CmTiO3Cl (C2/m, monoclinic) by r²SCAN shifted to the HSE06 gap -> optical absorption edge at 1 μm⁻¹ (direct transitions only) 4.62 eV, calculated absorption onset relative to the band gap 0.14 eV, optical absorption edge at 10 μm⁻¹ (direct transitions only) 5.17 eV, absorption coefficient at 589 nm from direct transitions 0.00 per μm, ideal solar cell efficiency for a 0.5 μm thick absorber with direct absorption only 0.0 %